DFT results

| Compound | Space group | System | Functional | Remark | Result |
|---|---|---|---|---|---|
| Sn$_{2}$Ge$_{3}$ | Cm, monoclinic | - | HISS | - | density of electronic states g(E) within roughly 0.4 eV on either side of the Fermi level 0.030 states/eV per atom |
| Zr$_{2}$PdNiCu$_{2}$Ga$_{2}$ | P-4m2, tetragonal | neutral Cu-site vacancy (14-fold site), 32-atom cell, from the pure elements | GAM | doubtful: it includes the strain energy of another functional's geometry | defect formation enthalpy ΔH$_{f}$ 1.47 eV |
| B6As5Sb | Pm | neutral As vacancy (site 1 of 5), 48-atom cell, from the pure elements | DFT (PBEsol) | - | defect formation enthalpy ΔH$_{f}$ 5.73 eV |
| ZrPtSi$_{2}$ | P2$_{1}$/m, monoclinic | neutral Si-site vacancy (8-fold site), 32-atom cell | DFT (PBEsol) | - | density of electronic states g(E) within roughly 0.4 eV on either side of the Fermi level 0.361 states/eV per atom |
| Ga$_{6}$NP$_{5}$ | P3m1, trigonal | neutral Ga-site vacancy (site 3 of 6), 48-atom cell | HSEsol | doubtful: the moment doesn't fit the electron count, so bands are partly filled on this k-mesh | computed ε(lowest unoccupied) − ε(highest occupied) 0.000 eV; net spin magnetisation per cell 1.5 μ_B; maximum spin magnetic moment on a single atom 0.316 μ_B |
| Mg$_{5}$In (100) | Amm2, orthorhombic | 9.7 Å film | DFT (PBEsol) | doubtful | density of electronic states g(E) within roughly 0.2 eV on either side of the Fermi level 0.440 states/eV per atom |
| MgBeZnTe3 | P3m1 | (11-20) surface, 10.6 Å film | r²SCAN+D3(BJ) | - | valence band maximum below the vacuum level 5.64 eV |
| CdHgS$_{2}$ (100) | Pna2$_{1}$, orthorhombic | 3.6 Å film | DFT (PBEsol) | - | computed lowest direct band-gap energy E$_{dir}$ 1.404 eV |
| Y2ZrN3 | I4/mmm | neutral Zr vacancy, 30-atom cell | r²SCAN+D3(BJ)-ATM | - | density of electronic states g(E) within roughly 0.4 eV on either side of the Fermi level 0.109 states/eV per atom |
| IrPd$_{5}$ | P-6m2, hexagonal | - | BEEF-vdW | - | density of electronic states g(E) within roughly 0.4 eV on either side of the Fermi level 1.762 states/eV per atom |
| Y$_{3}$N$_{2}$ | R-3m, rhombohedral | neutral C interstitial defect, 35-atom cell | DFT (PBEsol) | - | density of electronic states g(E) within roughly 0.4 eV on either side of the Fermi level 0.526 states/eV per atom |
| CoCu$_{4}$Al$_{5}$ (100) | C2/m, monoclinic | 15.0 Å film | WC | - | WF 4.20 eV |